DFT-r2SCAN predicts that Mg3Al4Mo(HPO4)4(PO4)4·8H2O (P1) has a calculated band gap of 0.52 eV.
In the lab, Al4C3 (R-3m) shows a band gap of 2.0 eV (approximate value). DD-RSH-CAM predicts that rhombohedral tetraaluminium tricarbide (R-3m, no. 166) has a calculated band gap of 2.32 eV.